- Fe5Rh (space group C2/m), (100)-oriented surface, thickness t = 17.2 Å: r2SCAN surface energy γ 2.49 J m-2
- AgCuO2 (space group P2_1/c), (010)-oriented surface, thickness t = 8.2 Å: r2SCAN surface energy γ 1.29 J m-2
- VRu2Zn (space group Fm-3m), (110)-oriented surface, thickness t = 4.2 Å: PBEsol surface energy γ 2.44 J m-2
- Li2TlCl3 (space group Immm), (010) surface, 7.7 Å film: r2SCAN surface energy γ 0.17 J m-2
- Y3Ag2In (space group P4/mmm), (110) surface, 5.1 Å film: PBEsol surface energy γ 1.10 J m-2
- RuIrCo3 (space group Imm2), (010)-oriented surface, thickness t = 5.3 Å: vdW-DF-cx (remark: doubtful: it includes the strain energy of another functional's geometry) surface energy γ 3.55 J m-2
- Pb4SnSe2Te3 (space group Imm2), (010) surface, 9.5 Å film: r2SCAN+rVV10 (remark: doubtful: it includes the strain energy of another functional's geometry) surface energy γ 0.34 J m-2
- O3-type NaTiS2, (11-20)-oriented surface, thickness t = 3.5 Å: SevenNet-l3i5 (machine-learned potential) surface energy γ 0.34 J m-2